First-principles data

Task: estimate the DFT-PBEsol result for zincblende AlAs (at 4 gigapascals).
Answer: bulk modulus B 89 GPa
When AlAs (zincblende, F-43m) at ambient pressure is measured, the bulk modulus is 77 GPa.